1. underdense amorphous InGaZnO4 of density 5.24 g/cm³, O atom (bonded to 1 In and 3 Zn; 3.43 Å from the defect) at an O vacancy (charge 0; the missing O was bonded to 2 In and 2 Zn; nearest metals In at 1.5 Å, Zn at 2.3 Å, In at 2.3 Å, Zn at 3.3 Å and Ga at 3.4 Å): LAK on r2SCAN geometries (remark: such values missed their lab check; a learned potential made the glass) nuclear quadrupole coupling constant C_Q of ¹⁷O 3.36 MHz